Task: estimate the PBEsol on HSE06 geometries result for vanadium on the La site in A-type lanthanum sesquioxide (charge 0, spin 1, about C3v symmetry, nucleus: La with 7 O at 2.34 to 2.73 Å, 3.39 Å from the atom with the most spin, mean of 3 alike) (remark: hardly checked against measurements for such a metal; the isotropic part lacks core polarization).
Answer: isotropic hyperfine constant a_iso of ¹³⁹La 16.2 MHz and ¹³⁹La dipolar hyperfine term A_dip (A∥ = A_iso + 2A_dip) 0.43 MHz